Computed values

Task: estimate the GGA-PBEsol result for the band of the antisymmetric deformation of CH3 bonded to C (2 modes per cell) at the reacting site before the step O-Ru(EtCp)* + N2H4 → O-Ru(NHNH2)* + EtCpH (earlier: Ru(EtCp)(dmpd) binds at O-H and loses dmpd as Hdmpd; dmpd = 2,4-dimethylpentadienyl) on Q³ α-cristobalite SiO2(101) surface (4.9 SiOH nm⁻²) (1.6 nm² cell) (remark: not checked against measurements; another conformer than in r2SCAN+rVV10; rough, from few k-points).
Answer: in-plane IR intensity per cell (x + y) 3.0 km/mol